Simulation summary

1. (0001) face of hexagonal-phase La<sub>2</sub>O<sub>3</sub> after hydroxylation, with OH at an areal density of 10.0 nm⁻², surface O atom (bonded to H and 2 La; accepting an H bond from O, donating an H bond to O; 0.4 Å below the adsorbate-free surface's top heavy atom) beside the adsorbed product of the step OH* + H2O2 → OOH* + H2O, surface concentration Γ = 0.83 nm⁻²: r²SCAN on r²SCAN+rVV10 geometries (remark: one of several forms of this termination; the surface is metastable, as it has a lower form; the product may have lower forms) ground-state q<sub>Bader</sub>(O) -1.36 e
2. fluorinated monoclinic HfO<sub>2</sub>(001) with 7.6 × 10¹⁴ bridging F atoms/cm², O atom (in C6H15O3Si; bonded to C and Si, and to Hf of the surface) of reacted Si(OEt)4 (split into C6H15O3Si (on Hf and O) and C2H5O (on Hf)), surface concentration Γ = 0.95 nm⁻²: r²SCAN on r²SCAN+rVV10 geometries (remark: one of several forms of this termination; the surface is metastable, as it has a lower form; other products may be lower) ground-state q<sub>Bader</sub>(O) -1.37 e, Bader charge on core-ionised O, counting the hole's positive charge -0.80 e, change in adsorbate Bader electron population from the ground state to the core-hole state (overestimates electron transfer) 0.15